Computed values

an O vacancy with added H near the interface of amorphous ZrO2 on amorphous Al2O3, 5.4 Å into the amorphous ZrO2 from interface 1 / r²SCAN (remark: one site in one model; a lower structure may be missing; the passivant doesn't stay bonded at the defect; includes a wider rearrangement of the stack; not checked against measurements) / Eb(H) referenced to H interstitial 5.8 Å inside a-ZrO2, bound > 0, EF = EV of a-ZrO2 -0.46 eV / binding energy (positive if bound) relative to interstitial H 5.8 Å into the amorphous ZrO2, Fermi level at mid-gap of amorphous ZrO2 -0.46 eV